Calculated properties

Calculations on Sr2Pb2ErCu3O8 in P4/mmm, tetragonal with r2SCAN+U yield an E_f of -2.00 eV atom⁻¹.
With DFT-r2SCAN, we obtain for Ba2(PO4)Br in P21/c, monoclinic an E_f of -3.05 eV atom⁻¹.
Calculations on Ra3Tc2O8 in R-3m with DFT-r2SCAN yield an E_f of -2.32 eV atom⁻¹.
Calculations on Zr2BiP in P63/mmc with DFT-r2SCAN yield an E_f of -1.12 eV atom⁻¹.
Calculations on C12H12Cl6Cu2Zr in P21/m, monoclinic with r2SCAN+rVV10 yield an E_f of -0.43 eV atom⁻¹.
With r2SCAN+rVV10, we obtain for PdPBr3 in C2/m, monoclinic an E_f of -0.43 eV atom⁻¹.
Calculations on Y4Ir3Ag in R-3m with DFT-r2SCAN yield an E_f of -0.77 eV atom⁻¹.
With r2SCAN+rVV10, we obtain for C15H17N3O4 in P-1, triclinic an E_f of -0.25 eV atom⁻¹.
Calculations on Li4PmDy3Se8 in R-3m with DFT-r2SCAN yield an E_f of -1.95 eV atom⁻¹.
Calculations on ScZrCSe in P63mc, hexagonal with DFT-r2SCAN yield an E_f of -1.38 eV atom⁻¹.
Calculations on C12H14CdN4O6 in P-1, triclinic with r2SCAN+rVV10 yield an E_f of -0.42 eV atom⁻¹.
Calculations on Cs2PdC2 in P-3m1, trigonal with DFT-r2SCAN yield an E_f of -0.05 eV atom⁻¹.
Calculations on Mg2IrPd in P4/mmm, tetragonal with DFT-r2SCAN yield an E_f of -0.55 eV atom⁻¹.
With r2SCAN+rVV10, we obtain for Li2PaSnCl8 in P-1 an E_f of -1.91 eV atom⁻¹.
Calculations on BaEu(CN2)Br2 in Cm with DFT-r2SCAN yield an E_f of -1.60 eV atom⁻¹.
Calculations on RbTl2In3F12 in R-3m with DFT-r2SCAN yield an E_f of -2.67 eV atom⁻¹.
With DFT-r2SCAN, we obtain for BaAg2Ga2 in P4/nmm, tetragonal an E_f of -0.29 eV atom⁻¹.
With r2SCAN+rVV10, we obtain for Ti3InBi5 in P6/mmm an E_f of -0.13 eV atom⁻¹.
With r2SCAN+rVV10, we obtain for Rb2BiHBr6 in Cm, monoclinic an E_f of -1.20 eV atom⁻¹.
With DFT-r2SCAN, we obtain for KLi6PtO6 in R-3m, rhombohedral an E_f of -1.68 eV atom⁻¹.
With r2SCAN+rVV10, we obtain for KBiHgS3 in P21/m, monoclinic an E_f of -0.65 eV atom⁻¹.
With DFT-r2SCAN, we obtain for Zr2Se2S in C2/m an E_f of -1.67 eV atom⁻¹.
With DFT-r2SCAN, we obtain for Pd3Sn2Sb in Cmcm an E_f of -0.48 eV atom⁻¹.
Calculations on LiEuBS3 in Pnma, orthorhombic with DFT-r2SCAN yield an E_f of -1.44 eV atom⁻¹.
Calculations on LaYPd4Al2 in P-6m2, hexagonal with DFT-r2SCAN yield an E_f of -0.93 eV atom⁻¹.
With r2SCAN+rVV10, we obtain for Rb2NaNp3S8 in Pc, monoclinic an E_f of -1.65 eV atom⁻¹.
Calculations on HfCo6Al5 in Cmmm, orthorhombic with DFT-r2SCAN yield an E_f of -0.50 eV atom⁻¹.
With r2SCAN+U, we obtain for MgFe3Cr8O16 in P-4m2, tetragonal an E_f of -2.28 eV atom⁻¹.
With r2SCAN+rVV10, we obtain for YTeAt in Pmmn, orthorhombic an E_f of -1.53 eV atom⁻¹.
Calculations on Ti6VMn2 in C2/m, monoclinic with DFT-r2SCAN yield an E_f of -0.02 eV atom⁻¹.
Calculations on BaLa2FeN4 in Cmcm, orthorhombic with DFT-r2SCAN yield an E_f of -1.00 eV atom⁻¹.
Calculations on NH4V3O8 in P21/m, monoclinic with r2SCAN+rVV10 yield an E_f of -1.89 eV atom⁻¹.